First-principles data

VTaNbC3 in P3m1, neutral C interstitial, 24-atom cell
functional: DFT (r2SCAN)
density of states within about 0.4 eV of the Fermi level: 0.387 states/eV per atom